First-principles data

- CoPTe (Pca21): mBEEF theoretical smallest direct gap 0.851 eV
- Ir2Si (Pnma), (001) surface, 15.3 Å film: optB86b-vdW (remark: doubtful: it includes the strain energy of another functional's geometry) surface energy 2.38 J/m2
- Mg5Sc3 (Cmmm), neutral Sc vacancy (14-fold site), 32-atom cell: DFT (PBEsol) density of states within about 0.4 eV of the Fermi level 0.913 states/eV per atom
- ScWCr4 (F-43m): vdW-DF3-opt2 density of states within about 0.4 eV of the Fermi level 0.732 states/eV per atom
- TiMo2Ga2 (P4/mbm), (100) surface, 13.3 Å film: DFT (PBEsol) surface energy 2.80 J/m2
- tetragonal Ca4BiTe2I (I4/mmm, #139): r2SCAN meta-GGA volume 33.5 Å³/atom
- triclinic Ba2CaB2Se3S3 (P1, #1): DFT-LDA (remark: doubtful: it includes the strain energy of another functional's geometry) energy of formation -1.31 eV/atom
- tetragonal Ca2CuGa3Al4 (P-4m2, #115), neutral Ga monovacancy (5-fold site), 30-atom simulation cell, with respect to the elemental phases: DFT-LDA (remark: doubtful: it includes the strain energy of another functional's geometry) defect formation energy 1.69 eV